compound, symmetry, system, measured, functional, remark, result
LaCoInGaBi, No. 25, 2/2 SL, -, DFT (PBEsol), -, volume per atom 23.4 Å3/atom
Ba2CPNI2, No. 8, -, -, r2SCAN meta-GGA, doubtful, direction-averaged hole mass m_h (harmonic mean) 1.600 m₀
CdTi2C, No. 166, -, -, RPA@r2SCAN, -, E_form -0.58 eV atom⁻¹
CoSnPb, P4/mbm, 1 + 1 superlattice, -, r2SCAN meta-GGA, -, volume per atom 19.4 Å3/atom
SnHgSe2, -, "two-dimensional (2D) nanosheet, bilayer, parallel stacking, Se over Se", -, HSE06+D3(BJ), -, calculated bandgap 0.34 eV
YCoFeGe2, No. 119, -, -, LAK, -, E_form -0.23 eV atom⁻¹
Be4CoAl, No. 216, -, -, DFT (PBEsol), -, calculated bandgap 0.47 eV
ordered LaPd2SbAs0.5P0.5, No. 115, 1/1 SL, -, r2SCAN meta-GGA, -, E_form -1.02 eV atom⁻¹
SrCaMgH6, No. 164, 2/2 SL, -, HSE06 hybrid DFT, -, volume per atom 11.2 Å3/atom
LaLuV2O8, No. 119, 1/1 SL, -, r2SCAN meta-GGA, doubtful, direction-averaged hole mass m_h (harmonic mean) 1.642 m₀
ordered CaZn0.5Cd0.5P, No. 8, 1/1 SL, -, SCAN, -, direction-averaged hole mass m_h (harmonic mean) 0.803 m₀
Ca2Pd2Ga, No. 43, -, -, r2SCAN meta-GGA, -, mass per unit volume 5.566 g/cm^3; mean nearest-neighbour distance 2.717 Å; a-axis lattice constant 9.964 Å; b-axis lattice constant 15.39 Å; cell length c 5.646 Å; Ca–neighbour distance averaged over the 15 closest atoms 3.366 Å
Fe3Co3Ni2, P2/c, 2 + 2 superlattice, -, DFT (PBEsol), -, E_form 0.02 eV atom⁻¹
Fe3Pd4Ni, No. 139, -, -, rVV10, -, E_form -0.02 eV atom⁻¹
TaCoIr, No. 51, 2/2 SL, -, r2SCAN meta-GGA, -, D(E) averaged from about 0.4 eV below to about 0.4 eV above E_F 0.586 states/eV per atom
VCuIn, P4/nmm, -, -, PET-OMat-S (machine-learned potential), -, volume per atom 15.7 Å3/atom
zinc blende boron arsenide, -, -, band gap 1.82 eV (zincblende), HSE06 hybrid DFT, -, calculated bandgap 1.86 eV
ordered Zn0.5Cd0.5S0.5Se0.25Te0.25, No. 5, 1/1 SL, -, Stillinger-Weber (force field), -, Debye temperature from elastic constants 286.9 K
PrFeGe3, I4mm, -, -, DFT (PBEsol), -, E_form -0.57 eV atom⁻¹
ordered MgS0.5Se0.25Te0.25, No. 115, -, -, PET-OMat-S (machine-learned potential), -, volume per atom 26.6 Å3/atom
Cd3S2Se, No. 9, -, -, r2SCAN+rVV10, -, volume per atom 26.2 Å3/atom
Ni2SnTe2, -, "two-dimensional (2D) nanosheet, 180°-twisted bilayer, Te-on-Ni stacking", -, TM, -, work function φ 4.88 eV
LaBrClI, No. 2, 2/2 SL, -, HSE06 hybrid DFT, -, E_form -2.25 eV atom⁻¹
NdYGa4Sb2, No. 123, 1/1 SL, -, HSE06 hybrid DFT, -, calculated bandgap 0.00 eV